{"formula": "TaV₄Mo", "sg": "Cmmm", "xc": "HISS", "DOS within ~0.2 eV of EF [states/eV per atom]": 0.870}
{"formula": "CaHgGe", "sg": "Pnma", "xc": "r²SCAN", "calculated density [g/cm³]": 7.442, "average nearest-neighbor distance ⟨dNN⟩ [angstrom]": 2.854, "lattice parameter along the a axis [angstrom]": 7.580, "length of lattice vector b [angstrom]": 4.505, "lattice parameter c [angstrom]": 8.189, "d_min(Hg–any atom) [angstrom]": 2.718}
{"formula": "NbPt3", "sg": "Pmmn", "xc": "r²SCAN", "E_f [eV per atom]": -0.7}
{"formula": "InZrN2", "sg": "R-3m", "xc": "r²SCAN", "DOS within ~0.4 eV of EF [states/eV per atom]": 0.353, "energy per atom referenced to the P4/mmm atomic arrangement [meV atom⁻¹]": 34.78}
{"formula": "Hf2Zr4CoSn2", "sg": "Amm2", "xc": "PBEsol", "bulk modulus [GPa]": 122}
{"formula": "Zr₂N₂BrI", "sg": "Pmm2", "xc": "rev-vdW-DF2", "remark": "without LO-TO splitting", "highest optical phonon frequency at Γ [cm-1]": 633}
{"formula": "Cr₂FePtNi₂", "sg": "P4mm", "xc": "MACE-MPA-0 (machine-learned potential)", "average volume per atom [Å³/atom]": 12}
{"formula": "In₂Tl₂Al₃P₇", "sg": "R3m", "xc": "r²SCAN", "E_f [eV per atom]": -0.3}
{"formula": "LiZnBN2", "sg": "I-4m2", "xc": "r2SCAN+rVV10", "orientationally averaged effective hole mass (harmonic average) [m_e]": 0.862}
{"formula": "PdPtSi₂", "sg": "Pmc2₁", "xc": "r²SCAN", "DOS within ~0.2 eV of EF [states/eV per atom]": 0.232, "Hill shear modulus [GPa]": 75.60, "Hill Young's modulus EH [GPa]": 198.3, "polycrystalline Poisson's ratio ν (Hill average)": 0.312, "speed of sound (longitudinal, polycrystalline) [km/s]": 5.270, "polycrystalline shear wave velocity [km/s]": 2.757}
{"formula": "MgHgPb₂P₄", "sg": "I-4", "xc": "PBEsol", "average volume per atom [Å³/atom]": 26}
{"formula": "C4H10N4Te2", "sg": "P-1", "case": "at 4 GPa", "xc": "PET-OMat-S+D3(BJ) (machine-learned potential)", "average volume per atom [Å³/atom]": 9}
{"formula": "CdGa₄Se₇", "sg": "C2/c", "xc": "MACE-MPA-0 (machine-learned potential)", "average volume per atom [Å³/atom]": 28}
{"formula": "Ca2MnSbO6", "sg": "C2/m", "xc": "LDA", "remark": "not the ground state; doubtful: it includes the strain energy of another functional's geometry", "E_f [eV per atom]": -2.4}
{"formula": "orthorhombic antiperovskite Sr₃SiO", "xc": "r²SCAN", "d_max from Sr to its first coordination shell [angstrom]": 2.564}
{"formula": "LiAgSr₂Te₂F₂", "sg": "P-4m2", "xc": "PET-MAD-S 1.6 (machine-learned potential)", "Hill shear modulus [GPa]": 23.80, "Hill Young's modulus EH [GPa]": 61.26, "elastic tensor component C11 [GPa]": 93.79, "elastic tensor component C12 [GPa]": 22.81, "elastic tensor component C13 [GPa]": 35.84, "elastic tensor component C33 [GPa]": 59.43}
{"formula": "ZnScPdNi", "sg": "F-43m", "xc": "PET-OMat-S (machine-learned potential)", "average volume per atom [Å³/atom]": 15}
{"formula": "CdRhF₆", "sg": "P-31c", "xc": "MACE-MPA-0 (machine-learned potential)", "Hill shear modulus [GPa]": 15.41, "Hill Young's modulus EH [GPa]": 39.28, "elastic tensor component C11 [GPa]": 40.50, "elastic tensor component C12 [GPa]": 17.19, "elastic tensor component C13 [GPa]": 23.13, "elastic tensor component C33 [GPa]": 62.50}
{"formula": "ScPt5Sb", "sg": "P4/mmm", "xc": "OFR2", "DOS within ~0.2 eV of EF [states/eV per atom]": 0.170}
{"formula": "In₂Ga₂Al₂SbN₅", "sg": "C2", "xc": "PBEsol", "average volume per atom [Å³/atom]": 15}
{"formula": "C₉Fe₃O₉Te₂", "sg": "P-1", "xc": "LDA", "remark": "doubtful", "orientationally averaged effective hole mass (harmonic average) [m_e]": 3.974}
{"formula": "K₂TeBrCl₅", "sg": "I4mm", "case": "-2.4% uniaxial strain along [100]", "xc": "HSE06", "calculated bandgap [eV]": 3.2}
{"formula": "AlGa4NP4", "sg": "P1", "xc": "PET-OMAD-S (machine-learned potential)", "average volume per atom [Å³/atom]": 18}
{"formula": "Sc₆MnZnN₂", "sg": "R32", "xc": "PBEsol", "average volume per atom [Å³/atom]": 16}